DFT results

r²SCAN+rVV10//rev-vdW-DF2 predicts that the reaction Si3H8* → SiH3SiH2SiH2* + H* on Si-terminated tetragonal MoSi2(112) precovered with 9.7 CO per nm² (1.24 nm² of surface per periodic cell) (remark: the same calculation in rev-vdW-DF2 missed its lab check on clean surfaces' barriers; the layer has a lower arrangement that the search missed; the surface itself rearranges; counts from the reactant's rearranged layer; the top may be too high, as its layer is in a higher form than the reactant's; may include a further rebuilding of the surface; it binds differently on the clean surface; the top lies below the separated reactants or products) has an energy of the transition state less that on the clean surface, both relative to the gas of 0.18 eV.